Simulation summary

1. RuIrCo in P3m1: LDA mean atomic volume 12.5 Å³/atom
2. rhombohedral LuCsS₂ in R-3m, #166: LAK mean atomic volume 28.6 Å³/atom
3. GeSb₂S₄, ultrathin sheet, two layers, turned 180°, S over Sb: LDA (remark: doubtful) workfunction 4.85 eV
4. trigonal Al₂In₂ScYN₆ in P3m1, #156, 1 + 1 superlattice: SevenNet-0 (machine-learned potential) mean atomic volume 11.6 Å³/atom
5. tetragonal ordered ZnTe₀.₅S₀.₅ in P-4m2, #115: PBE electron effective mass m* 0.11 m₀
6. rhombohedral ordered AlAs₀.₅Sb₀.₅ in R3m, #160: PBE mass density 3.878 g/cm3, avg. NN distance r_NN 2.542 Å, a 4.230 Å, c-axis lattice parameter 20.77 Å, Al–neighbour distance averaged over the 4 closest atoms 2.594 Å
7. trigonal NbTaSe₂Te₂ in P3m1, #156: rVV10 (remark: doubtful: the average over energy may be far from the value at the Fermi level itself, and can even change the other way) N(E) within ~0.4 eV of E_F 0.733 states/eV per atom
8. Ce₂TeI₂, ultrathin sheet, two layers, parallel, I over I: PBE+D3(BJ) magnetization M 0.47 μB/atom
9. ZrSeTe, sheet, two layers, turned 180°, Se over Zr: r2SCAN (remark: doubtful) workfunction 4.95 eV
10. triclinic Ti₂ZrHfSi₄ in P-1, #2, 2 + 2 superlattice: PBE (remark: doubtful: it includes the strain energy of another functional's geometry) ΔE_f -0.81 eV/atom
11. tungsten ditelluride, ultrathin sheet: HSE06@PBE computed minimum direct energy gap 1.534 eV
12. monoclinic GaInSeS in P2₁, #4, 2 + 2 superlattice: PBE (remark: doubtful: the k-points may have missed a band edge, or a crossing of bands) electron effective mass m* 0.27 m₀
13. trigonal WNbTi₂Zr₂N₆ in P3m1, #156, 1 + 1 superlattice: r2SCAN mean atomic volume 10.6 Å³/atom
14. CsCl-type LiAg in Pm-3m: PBE mass density 5.940 g/cm3, avg. NN distance r_NN 2.752 Å, a 3.178 Å, Ag–neighbour distance averaged over the 8 closest atoms 2.752 Å [experimental value: density 5.99 g/cm³ (CsCl type), a = 3.169 Å (CsCl type)]
15. niobium diselenide, ultrathin sheet, two layers, turned 180°, Se over Nb: LDA N(E) within ~0.2 eV of E_F 0.897 states/eV per atom
16. tetragonal Ni₂Pt₂Co₂FeMn in P4mm, #99, 1 + 1 superlattice: PBE mass density 12.13 g/cm3, avg. NN distance r_NN 2.524 Å, a 3.770 Å, c-axis lattice parameter 7.092 Å, Fe–neighbour distance averaged over the 12 closest atoms 2.604 Å, Mn–neighbour distance averaged over the 12 closest atoms 2.628 Å
17. monoclinic PdPtTe₂Se₂ in P2/m, #10, 1 + 1 superlattice: PET-MAD-S 1.6 (machine-learned potential) Voigt–Reuss–Hill shear modulus 24.60 GPa, Hill-averaged Young's modulus 62.50 GPa, largest normal-mode wavenumber at the simulation cell's Brillouin-zone center 215.3 cm⁻¹
18. cubic ordered SrTe₀.₂₅Se₀.₇₅ in Pm-3m, #221: PET-OMat-S (machine-learned potential) Voigt–Reuss–Hill shear modulus 25.09 GPa, Hill-averaged Young's modulus 61.88 GPa, stiffness matrix element C11 87.23 GPa, stiffness matrix element C12 14.36 GPa, stiffness matrix element C44 19.47 GPa, largest normal-mode wavenumber at the simulation cell's Brillouin-zone center 158.6 cm⁻¹
19. c-hafnium oxide: PBEsol electron effective mass m* 0.81 m₀
20. monoclinic PdPtTe₂SeS in Pm, #6, 1 + 1 superlattice: PBEsol (remark: doubtful: it includes the strain energy of another functional's geometry) ΔE_f -0.33 eV/atom
21. monoclinic GeZrO₄ in Pc, #7: r2SCAN (remark: doubtful) directional harmonic mean hole mass ⟨1/m_h*⟩⁻¹ 3.073 m₀
22. KLaTi2O6 in P4/mmm: PBEsol mean atomic volume 11.8 Å³/atom
23. BiSnSbTe₄, ultrathin sheet, two layers, parallel, Te over a deeper Te: LDA computed band-gap energy 0.41 eV
24. trigonal Al₃SbAs₂ in P3m1, #156: PBE mean atomic volume 25.7 Å³/atom
25. tin disulfide, ultrathin sheet, two layers, parallel, S over a deeper S: PBE+D3(BJ) ionization potential (IP) 6.73 eV
26. orthorhombic PtNiFe₂ in Pmmm, #47: SevenNet-l3i5 (machine-learned potential) (remark: doubtful: it relaxed to a cell whose proportions differ from the given one's by over 8%) Voigt–Reuss–Hill shear modulus 68.39 GPa, Hill-averaged Young's modulus 180.8 GPa, largest normal-mode wavenumber at the simulation cell's Brillouin-zone center 280.6 cm⁻¹
27. Cd3HgS2Te2 in P3m1: LDA (remark: doubtful) stiffness matrix element C44 11.91 GPa, VRH Poisson's ratio 0.386, longitudinal sound speed in the polycrystalline material 3.347 km/s, transverse wave speed c_T in a polycrystalline solid 1.440 km/s, Debye temperature from elastic constants 157.9 K
28. carbon, ultrathin sheet: LDA (remark: doubtful) workfunction 4.55 eV
29. tetragonal InHgScC₂ in P-4m2, #115: HSE06 computed band-gap energy 0.74 eV
30. Sn2ZrRuO6 in R3m: PBE (remark: doubtful) electron spin polarization in an energy window around E_F -67.34 %
31. cubic Ta₂Ni in Fm-3m, #225: revTPSS N(E) within ~0.4 eV of E_F 1.209 states/eV per atom
32. PtNiSi2 in Pmn21: PBE (remark: doubtful: the average over energy may be far from the value at the Fermi level itself, and can even change the other way) N(E) within ~0.4 eV of E_F 0.298 states/eV per atom